ωB97M-V without VV10//ωB97X-D3(BJ) predicts that gaseous SiH3(NMe2) (name: (dimethylamino)silane) has a permanent dipole moment of 1.02 D.
PBE0-D3(BJ) gives the gas-phase reaction PtCpMe3 → PtCpMe2 + Me (remark: not checked against measurements) a bond-breaking enthalpy at 298 K of 212.0 kJ mol⁻¹ and a reaction entropy ΔSr (298 K, 1 bar) of 167 J/(mol K).
BEEF-vdW on rescaled rev-vdW-DF2 geometries gives S in place of one Si atom 3.1 Å below the Si-terminated C54-TiSi2(111) surface (axes a < b < c) (remark: the same calculation in rev-vdW-DF2 missed its lab check on pure metals; the clean surface is partly reconstructed) a reaction energy for substituting S for Si, consuming H₂S(g) and releasing H₂(g) and Si(s) of 0.27 eV and a segregation energy E_seg with respect to the same type of site at a depth of 4.4 Å (negative if this site is favoured) of 0.01 eV.
scalar-relativistic r²SCAN predicts that the Sn–Cs pair (neutral atoms, isolated) (lowest-energy electronic solution found) has an energy of the HOMO with the atoms 0.8 Å apart of -3.30 eV, an energy of the HOMO with the atoms 0.9 Å apart of -2.61 eV, an energy of the HOMO with the atoms 1 Å apart of -2.66 eV, an energy of the HOMO with the atoms 1.1 Å apart of -2.91 eV, an energy of the HOMO with the atoms 1.2 Å apart of -3.05 eV and an energy of the HOMO with the atoms 1.3 Å apart of -3.11 eV.
rev-vdW-DF2 predicts that Ir(CH2CHCCH2)Cp adsorbed on Ir(111) has a shortest bond from adsorbate Ir to surface Ir of 2.56 Å, a nearest surface Ir distance from adsorbate C of 2.12 Å, a longest iridium-carbon bond length in the adsorbate of 2.26 Å and a largest C-C bond length inside the adsorbate of 1.49 Å.
PBEsol on HSE06 geometries gives an Al monovacancy (V_Al) in α-aluminum(III) oxide [No. 167] (q = +3, S = 2, approximate C1 symmetry) (remark: a lower, rearranged state exists; the state is in doubt; the ground state is unsure) a N↑ − N↓ summed over all Al atoms of -0.02 electrons and a N↑ − N↓ summed over all O atoms of 4.02 electrons.
B2GP-PLYP-D3(BJ)//ωB97X-D3(BJ) gives the gas-phase ion-pair formation e⁻ + MgH(NEtMe) → MgH⁻ + NEtMe⁺ (rearranged) + e⁻ (remark: not checked against measurements) a minimum energy thermochemically required for the reaction at 0 K of 7.45 eV.
r²SCAN on r²SCAN+rVV10 geometries predicts that an O atom (in Cl3MoO; bonded to Mo) of the adsorbed product of the step O-H* + MoOCl4 → O-MoOCl3* + HCl on hydroxylated monoclinic HfO₂ (-111) facet with 2.3 terminal OH and 2.3 μ-OH groups per nm² (adsorbate coverage of 0.76 per nm²) (remark: the product may have lower forms) has a net Bader charge of the oxygen atom in the ground state of -0.72 e.
r²SCAN+rVV10 gives a surface Mo atom (bonded to 2 O and 10 Mo, and to O of the adsorbate; 1.1 Å below the adsorbate-free surface's top heavy atom) beside reacted W(CO)6 (split into C5O5W (on Mo and O) and CO (on Mo)) on 0.5 ML O(3-fold hollow)/Mo(110)-(2×1) (adsorbate coverage of 0.89 per nm²) (remark: other products may be lower) a shortest Mo–O bond length of 2.05 Å, a length of the longest molybdenum–oxygen bond of 2.06 Å, a min. Mo-Mo bond distance of 2.60 Å, a largest bond length d(Mo–Mo) of 3.20 Å and a r(Mo_surf–O_ads) of 2.56 Å.
PBE0-D3(BJ)//ωB97X-D3(BJ) predicts that the gas-phase dissociative electron attachment e⁻ + IrCp(C2Me2)(CO) → Ir(C2Me2)(CO)⁻ + Cp (C2Me2: 2-butyne) (remark: not checked against measurements) has a minimum energy thermochemically required for the reaction at 0 K of 2.12 eV.
ωB97M-V//ωB97X-D3(BJ) predicts that gaseous WCl6 (name: tungsten hexachloride) has a Cl 3p contribution to the hole orbital after ionisation without geometry relaxation of 100 % and a root-mean-square orbital radius r_rms of the electron removed by vertical ionization of 2.2 Å.
r²SCAN + dilute-defect thermodynamics predicts that a Co-on-Si antisite (Co_Si) in cobalt monosilicide [No. 198] (remark: not checked against measurements) has an effective defect formation energy E_f,eff from the local Arrhenius slope of concentration at 300 °C, stoichiometric compound of 1.10 eV, an apparent defect formation energy at 300 °C, 0.2 at.% excess Co of 0.00 eV and an apparent defect formation energy at 300 °C, 0.2 at.% excess Si of 3.30 eV.